First-principles data

We ran harmonic transition-state theory on optB88-vdW//rev-vdW-DF2 on the elementary step cyclo[C(O)CHCH2CHCHCHCHCH]* → cyclo[CCHCH2CHCHCHCHCH]* + O* on the Rh(100) surface (remark: the same calculation in rev-vdW-DF2 missed its lab check on barriers) and found that its log10 of the forward rate constant in s⁻¹ (200 °C) is -0.6, its log10 of the forward rate constant in s⁻¹ (300 °C) is 1.8, its log10 of the forward rate constant in s⁻¹ (400 °C) is 3.6 and its log10 of the backward rate constant in s⁻¹ (300 °C, per site at unit coverages) is 4.8. When the reaction Ru(dmbd)(CO)3* → Ru(CH3C(CH2)C(CH2)CH2)(CO)3* + H* on Ru(10-15) precovered with 11.8 H per nm² (1.69 nm² cell, dmbd: 2,3-dimethylbutadiene) is calculated with harmonic transition-state theory on r2SCAN+rVV10//rev-vdW-DF2 (remark: the same calculation in rev-vdW-DF2 missed its lab check on clean surfaces' barriers; an adsorbed state may be short-lived; it may split as it lands; may be too fast, as any rise to the separated fragments isn't counted), the log10 of the forward rate constant in s⁻¹ (200 °C) is -3.6, the log10 of the forward rate constant in s⁻¹ (300 °C) is -0.9 and the log10 of the forward rate constant in s⁻¹ (400 °C) is 1.0. We ran harmonic transition-state theory on r2SCAN+rVV10//rev-vdW-DF2 on the reaction Mo(PhEt)2* → Mo(PhEt)* + PhEt* on Mo(110) precovered with 4.6 H per nm² (1.75 nm² cell, PhEt: ethylbenzene) (remark: the same calculation in rev-vdW-DF2 missed its lab check on clean surfaces' barriers; the path may rise further; only an estimate, as no saddle converged; may be too fast, as any rise to the separated fragments isn't counted) and found that its log10 of the forward rate constant in s⁻¹ (200 °C) is -0.4, its log10 of the forward rate constant in s⁻¹ (300 °C) is 1.8 and its log10 of the forward rate constant in s⁻¹ (400 °C) is 3.3. When the reaction Ir(Me-amd)(CO)2* → Ir(CH3NC(CH3)NCH2)(CO)2* + H* on Ir(111) precovered with 11.2 Al per nm² (1.61 nm² cell, Me-amd: N,N'-dimethylacetamidinate) is calculated with harmonic transition-state theory on RPBE//rev-vdW-DF2 (remark: the surface itself rearranges; an adsorbed state may be short-lived; the barrier may be far too high, as the path may not begin at the reactant's lowest pose; the search may have missed a lower arrangement of the layer; only an estimate, as no saddle converged; may be too fast, as any rise to the separated fragments isn't counted), the log10 of the forward rate constant in s⁻¹ (200 °C) is -0.7, the log10 of the forward rate constant in s⁻¹ (300 °C) is 1.8 and the log10 of the forward rate constant in s⁻¹ (400 °C) is 3.5.